Compound	Symmetry	System	Method	Remark	Result
BaY2O4	Cmcm, orthorhombic	Cl_O center (next to 2 Y), 1 out of 16	HSE06	-	calculated maximum bandgap in the neighbourhood of the Fermi energy 4.111 eV; calculated energy gap between occupied and unoccupied states 0.000 eV
TaPdNiTe3	P21/m, monoclinic	-	LDA	doubtful: it includes the strain energy of another functional's geometry	enthalpy of formation -0.30 eV atom⁻¹
WNi3	I4/mmm, tetragonal	(1 0 0) facet, slab thickness = 8.9 Å	HISS+SOC	-	calculated bandgap 0.00 eV
BiInO3	Pnma, orthorhombic	(0 0 1) facet, slab thickness = 8.4 Å	LDA	-	VBM depth below vacuum 5.54 eV
MgZrPdAg	F-43m, cubic	(1 1 0) facet, slab thickness = 18.6 Å	r²SCAN	-	DOS within ~0.2 eV of E_F 0.629 states/eV per atom
Cd4Hg2S5Te	C222	neutral S vacancy (site 1 of 3), 24-atom cell	r²SCAN	-	mean outward displacement of first-shell atoms from the defect site -0.057 Å; largest atomic shift in the host crystal 1.165 Å
Zn4Ge4TeSe3	P3m1, trigonal	-	LDA	doubtful: the cell and its end members may not have kept one structure	formation energy referenced to the P3m1 phases of ZnGeTe and ZnGeSe 10.17 meV per atom
Sc6Au5Ag	-	(010) thin film, ~7 Å thick ({110} of the parent cubic lattice), outermost Au replaced by Cu	r²SCAN	-	calculated bandgap 0.00 eV
Mg2Cd2STe3	Cm, monoclinic	(0 1 0) facet, slab thickness = 8.9 Å	r²SCAN	-	CBM depth below vacuum 3.49 eV
Ca3MgMo4O16	C2, monoclinic	-	MACE-MPA-0 (machine-learned potential)	-	G_VRH 23.71 GPa; Young's modulus (Voigt–Reuss–Hill average) 65.24 GPa; Γ-point frequency of the computational cell's topmost phonon branch 824.8 cm-1; formation energy referenced to the P2/c phases of MgMoO4 and CaMoO4 15.57 meV per atom; ν (Hill average) 0.376; polycrystalline P-wave velocity 5.322 km s⁻¹
Nb2Sn2S7Se	P3m1	Bi substituting for Nb (next to 3 S and 3 Se), 1 in 6	r²SCAN	doubtful: it includes the strain energy of another functional's geometry	energy of substitution 2.98 eV
HfZrAsP	R3m, rhombohedral	(11-20) facet, slab thickness = 7.3 Å	PET-OMat-S (machine-learned potential)	-	surface energy σ 1.56 J/m^2
Sn2AsTe	P-3m1	-	HSE12	-	DOS within ~0.4 eV of E_F 0.385 states/eV per atom
α-RuP4	P21/c	(010) surface, 4.7 Å film	LDA	-	VBM depth below vacuum 5.42 eV
FeNi6Ga	P4/mmm, tetragonal	-	r²SCAN	-	DOS within ~0.4 eV of E_F 0.551 states/eV per atom; spin polarization around the Fermi energy -46.23 %; highest spin moment of any atom 3.217 Bohr magnetons
PbCd3Se2Te2	Amm2, orthorhombic	-	HSE06	-	cell length a 4.480 Å; unit-cell edge length b 10.11 Å; c-axis lattice parameter 11.57 Å; ρ_calc 6.068 g/cm³; average distance from each atom to its closest neighbor 2.743 Å; shortest interatomic distance 2.645 Å